We ran HSE06 on a pair made of a phosphorus-for-silicon substitution and an arsenic-for-silicon substitution in low quartz (SiO2) (charge +1, spin 1/2, about C1 symmetry, nucleus: Si with 4 O at 1.60 to 1.64 Å, 3.19 Å from the atom with the most spin) (remark: this charge is never the stable one; the isotropic part lacks core polarization) and found that its isotropic hyperfine interaction with the ²⁹Si nucleus is -24.6 MHz and its ²⁹Si dipolar hyperfine coupling T (A∥ = a_iso + 2T) is -1.87 MHz.
When a nitrogen-vacancy complex in diamond cubic Si in Fd-3m (charge 0, spin 1/2, about Cs symmetry, nucleus: Si with 3 Si at 2.36 to 2.48 Å, 3.65 Å from the atom with the most spin, mean of 2 alike) is calculated with HSE06 (remark: the isotropic part lacks core polarization), the isotropic hyperfine interaction with the ²⁹Si nucleus is -39.8 MHz and the ²⁹Si dipolar hyperfine coupling T (A∥ = a_iso + 2T) is -2.46 MHz.